Calculated properties

We ran SevenNet-l3i5 (machine-learned potential) on orthorhombic Fe4CoNiPt2 in #47 (1/1 superlattice) and found that its Voigt–Reuss–Hill shear modulus is 68.48 GPa and its VRH-averaged elastic modulus E is 182.9 GPa.
When trigonal Cd3HgSeSTe2 in #156 (1/1 superlattice) is calculated with LDA (remark: doubtful), the Voigt–Reuss–Hill shear modulus is 12.75 GPa, the VRH-averaged elastic modulus E is 35.30 GPa, the c11 is 66.83 GPa, the c12 is 47.08 GPa, the c13 is 36.05 GPa and the c33 is 84.28 GPa.
We ran MACE-MPA-0+D3(BJ) (machine-learned potential) on rhombohedral NaLiTa2O6 in #146 and found that its Voigt–Reuss–Hill shear modulus is 79.08 GPa, its VRH-averaged elastic modulus E is 195.8 GPa, its c11 is 229.9 GPa, its c12 is 56.83 GPa, its c13 is 80.00 GPa and its c33 is 227.2 GPa.
When monoclinic CdHgZn2Se2Te2 in #6 (1/1 superlattice) is calculated with Stillinger-Weber (force field), the Voigt–Reuss–Hill shear modulus is 23.42 GPa, the VRH-averaged elastic modulus E is 61.35 GPa, the Poisson's ratio (Voigt–Reuss–Hill average) is 0.310, the longitudinal sound velocity vl (polycrystalline) is 3.669 km s⁻¹, the S-wave velocity of the polycrystalline material is 1.925 km s⁻¹ and the Debye characteristic temperature from elastic data is 210.7 K.